Task: estimate the hybrid DFT (HSE06) result for the Li–N complex (Li_Zn–N_O) in monoclinic indium gallium zinc oxide in P2/m (Ga and Zn ordered in rows, charge +1, spin 1/2, on the O site with 2 Ga and 2 Zn at a mean 2.03 Å, about C1 symmetry, nucleus: Li with 4 O at 1.85 to 2.05 Å, part of the defect, 3.1 Å from the atom with the most spin) (remark: this charge is never the stable one).
Answer: smallest-magnitude principal value of the ⁷Li hyperfine tensor -0.60 MHz, ⁷Li principal hyperfine coupling constant of intermediate magnitude -0.83 MHz and ⁷Li principal hyperfine coupling constant of largest magnitude 1.22 MHz